First-principles data

Zr2Pd2GaBi (space group P-4m2, tetragonal) by DFT (r2SCAN) → net magnetic moment 0.00 μB per atom
Li2TbTl (space group Fm-3m) by DFT (PBEsol) (remark: 4f moments left out) → net magnetic moment 0.00 μB per atom
Li4Sr3Ge2Sb2 (space group Immm, orthorhombic) by DFT (PBE) → net magnetic moment 0.00 μB per atom
RbLuSe2 (space group R-3m, rhombohedral) by DFT (r2SCAN) → net magnetic moment 0.00 μB per atom
LaAgCdAs2 (space group P3m1) by DFT (r2SCAN) → net magnetic moment 0.00 μB per atom
LiTiAl2 (space group I4/mmm) by DFT (r2SCAN) → net magnetic moment 0.00 μB per atom
GaOBr (space group Pca21, orthorhombic) by r2SCAN+rVV10 → net magnetic moment 0.00 μB per atom
YIrGe (space group Pnma, orthorhombic) by DFT (r2SCAN) → net magnetic moment 0.00 μB per atom
BaHg2Sb2 (space group I4/mmm, tetragonal) by DFT (PBEsol) → net magnetic moment 0.00 μB per atom
CuS (space group F-43m) by DFT (PBEsol) → net magnetic moment 0.00 μB per atom
Ta2O5 (space group P-1, triclinic) by DFT (r2SCAN) → net magnetic moment 0.00 μB per atom
CsSbO2 (space group Pbcm, orthorhombic) by r2SCAN+rVV10 → net magnetic moment 0.00 μB per atom
La2AsO4(N3) (space group C2/m) by r2SCAN+rVV10 → net magnetic moment 0.00 μB per atom
Tl4BaCl6 (space group P4/mmm) by r2SCAN+rVV10 → net magnetic moment 0.00 μB per atom
LiTiPt2 (space group Fm-3m, cubic) by DFT (r2SCAN) → net magnetic moment 0.00 μB per atom
ThOs2Ge2 (space group P4/nmm) by DFT (r2SCAN) → net magnetic moment 0.00 μB per atom
Yb2OF2 (space group P-3m1, trigonal) by DFT (r2SCAN) → net magnetic moment 0.00 μB per atom
Li2ZnSi3 (space group P3m1, trigonal) by DFT (r2SCAN) → net magnetic moment 0.00 μB per atom
ScGa (space group Cmcm) by DFT (r2SCAN) (remark: the magnetic order is undecided) → net magnetic moment 0.10 μB per atom
ThAlGeSi (space group Cmcm, orthorhombic) by DFT (r2SCAN) → net magnetic moment 0.00 μB per atom
CsLu(CO3)2 (space group I-4m2, tetragonal) by hybrid DFT (HSE06) → net magnetic moment 0.00 μB per atom
Cs2Po2O5 (space group Amm2) by hybrid DFT (HSE06) → net magnetic moment 0.00 μB per atom
Yb2ThS4 (space group I-42d, tetragonal) by DFT (r2SCAN) → net magnetic moment 0.00 μB per atom
NaCoBeH6 (space group P3m1) by DFT (PBEsol) → net magnetic moment 0.00 μB per atom
NaPb3S4 (space group Pm-3m, cubic) by DFT (r2SCAN) → net magnetic moment 0.00 μB per atom
RbNa2 (space group P4/nmm, tetragonal) by vdW-DF3-opt2 → net magnetic moment 0.00 μB per atom
Cs2PdSe2 (space group Cmc21, orthorhombic) by r2SCAN+rVV10 → net magnetic moment 0.00 μB per atom
Sr4Ga(CN2)N3 (space group P21/c, monoclinic) by DFT (r2SCAN) → net magnetic moment 0.00 μB per atom
LaNiP (space group P63/mmc, hexagonal) by DFT (r2SCAN) → net magnetic moment 0.00 μB per atom
Na2Zn3As2Te (space group P63mc, hexagonal) by DFT (PBE) → net magnetic moment 0.00 μB per atom
KSbAs (space group C2/m, monoclinic) by r2SCAN+rVV10 → net magnetic moment 0.00 μB per atom
SnCl3F (space group C2221, orthorhombic) by r2SCAN+rVV10 → net magnetic moment 0.00 μB per atom